La-doped tetragonal HfO2 (P42/nmc, 6.25% cation substitution, 1.56% of O sites vacant for charge compensation) with dopants sequentially filling adjacent cation planes perpendicular to the b axis of the polar phase, no external stress, supercell composition Hf30La2O63 by r2SCAN+rVV10 (remark: the tetragonal cell is distorted, and is tetragonal only on average) -> effective CN of La 7.3, mean bond length around La 2.427 Å, effective CN of Hf 6.6, mean bond length around Hf 2.134 Å, effective CN of O 3.3, mean bond length around O 2.142 Å